Computed values

Hf$_2$Ni (No. 140) was studied in HSE12s, where its calculated band-gap energy equals 0.00 eV. When it is measured, the band gap is 0 eV (C16, a metal, no gap).
SiGeN$_2$O (No. 1) (+1.5% biaxial strain in (001), no Poisson relaxation) was studied in r²SCAN, where its strain energy equals 4.981 meV/atom and its average of the two in-plane principal stresses (tension taken as positive) equals 4.325 GPa.
Within EV93, NaLa$_2$NbO$_6$ (No. 146) is found to have a ⟨ε$_∞$⟩ of 4.461, a n$_{avg}$ (long-wavelength limit, mean over directions) of 2.112 and a birefringence (n$_e$ − n$_o$) of -0.071.
Co$_6$ZnGaSn$_4$ (No. 191) (in the unit cell of Co$_6$ZnGaGe$_4$) was studied in PBEsol, where its net magnetic moment μ equals 0.07 μ_B/atom.